Simulation summary

compound	space group	case	functional	remark	result
Cp adsorbed on Al/Ni-terminated NiAl(110) precovered with 12.2 Al per nm²	-	slab area 1.64 × 10⁻¹⁴ cm² per cell	optB88-vdW//rev-vdW-DF2	the same calculation in rev-vdW-DF2 missed its lab check on clean surfaces; the clean surface's cell may differ in width	adsorption energy difference from the bare surface (positive if weaker) -0.53 eV
surface reaction CH$_3$C(O)NCH$_2$_ads → CH$_3$C(O)NCH_ads + H_ads on single-crystal Ru(10$\bar{1}$5)	-	-	optB88-vdW//rev-vdW-DF2	not checked against measurements	Δ$_r$E for separately adsorbed species 0.04 eV
gas-phase ion-pair production with cation rearrangement (e⁻ + TiH$_4$ → TiH$_3$⁺ + H⁻ + e⁻)	-	-	CCSD(T)//ωB97X-D3(BJ)	not checked against measurements	thermodynamic threshold energy at 0 K 8.89 eV
bixbyite In2O3	Ia-3	C on O's site next to Zn on In's site, charge +3, C1 symmetry	PBEsol at r²SCAN's lattice	-	interatomic distance d_C–O from the defect C, averaged over 2 adjacent O atoms 1.284 Å
silanol-terminated alpha-quartz SiO$_2$(0001) (9.7 OH nm⁻², all geminal)	-	ordered monolayer of the aminosilane C16H34F3NSi (O-H* + R-SiMe2(NMe2) → O-SiMe2R* + HNMe2, R = 12,12,12-trifluorododecyl)	rev-vdW-DF2	this kind of calculation missed its lab check	grafting density σ with minimum energy per molecule (σ = 1.95, 2.44 or 3.25) 1.95 molecules/nm²
an isolated pair of neutral Cu and Pt atoms	-	lowest electronic state found, classical scattering by the repulsive part of the potential, by centre-of-mass energy	scalar-relativistic ωB97M-V	not checked against measurements	σ$_m$ at 100 eV 4.38 Å²; σ$_m$ at 300 eV 2.84 Å²; σ$_m$ at 1000 eV 1.63 Å²; σ$_m$ at 3000 eV 0.923 Å²
Ru(0001) (bare) versus SiOCH, represented by methylated amorphous SiO$_2$ with 2.8 Si–CH$_3$ and 1.4 OH per nm²	-	initial uptake of bis(ethylcyclopentadienyl)ruthenium after the inhibitor benzenethiol (100 Pa; a layer with a one-molecule gap in each cell wherever it stays), partial pressure of the precursor: 10 Pa	transition-state theory on optB88-vdW//r²SCAN+rVV10 (no better than guessing on published processes)	r2SCAN+rVV10 missed its lab check on sticking probabilities; first steps on ideal surfaces, not a film's selectivity; one patch of a glass that a learned potential made; the limits are for a further step that takes 1 s or no time; the slab may have a lower form; this approach missed its lab check on selectivity; uptake on Ru(0001) may be too high; uptake on SiOCH may be too high	lower limit of log_10[R$_{uptake}$(Ru(0001))/R$_{uptake}$(SiOCH)] at 150 °C 14.4; upper limit of the common logarithm of the uptake rate on Ru(0001) divided by that on SiOCH, 150 °C 18.1
AlN$_2$Ti	#141	V_N–H complex, hydrogen with 3 Ti and 3 Al in its coordination shell	DFT (r2SCAN)	-	H Bader charge -0.91 e; H Bader volume 7.6 Å3